Simulation summary

PtNi7 in P-6m2, under biaxial strain of +2.4% in the (0001) plane, other dimensions fixed; HSE06 (remark: doubtful: the cells may be in different spin or electronic states, so their differences needn't come from the stated change); net spin moment 0.78 μB per atom
W2VS5Te in P3m1; LDA (remark: doubtful); V/N 17.7 Å³/atom
MnN2O2 in P-3m1; LDA; net spin moment 0.60 μB per atom
CH3F in P21/c; HSE12s; calculated bandgap energy 9.34 eV